Within PET-MAD-S 1.6 (machine-learned potential), yttrium indium scandium nitride (YInSc4N6) (space group Cmmm, orthorhombic) is found to have a transverse speed of sound in a polycrystal of 5.063 km/s and an elastic Debye temperature of 723.8 K.

Hg2Al3InSe8 (space group C2) was studied in PET-OMAD-S (machine-learned potential), where its transverse speed of sound in a polycrystal equals 1.851 km/s and its elastic Debye temperature equals 207.0 K.